Simulation summary

Calculations on Li3 Mn1 Pu2 S6 in C2/m with HSE06 yield a computed least direct gap of 0.17 eV.

Calculations on KNa5Se3 in Cmcm with r2SCAN+rVV10 yield a hole mass (along a) of 1.7 m_e, a hole mass (along b) of 3.1 m_e and a hole mass (along c) of 3.6 m_e.

With r²SCAN, we obtain for B12 Zr1 in Fm-3m an interband ε2 (3 eV) of 8.7 and an interband ε2 (5 eV) of 13.

Calculations on Fe1 Pt1 Sc2 in P4/mmm with r²SCAN yield a unscreened plasma energy of free electrons of 5.59 eV, a least unscreened plasma energy over polarisations of 4.93 eV, a lowest plasmon of 12.73 eV, a plasmonic quality −ε1/ε2 at 633 nm of 0.25, a sunlight absorbed by an opaque piece of 40 % and a daylight through a 10 nm film of 35 %.